First-principles data

Crystal	System	Method	Remark	Bader charge of Ir (ground state) [e]	Bader charge of Ir (with the core hole, counting its charge) [e]
Ir(111) (clean surface)	surface Ir atom (bonded to 9 Ir, and to C of the adsorbate; 0.2 Å above the adsorbate-free surface's top heavy atom; one of 2 alike) beside reacted CoCp(CO)2 (split into C5H5Co (on Ir) and 2 × CO (on Ir)), coverage = 0.98/nm2	r2SCAN on r2SCAN+rVV10 geometries	other products may be lower	0.10	-0.06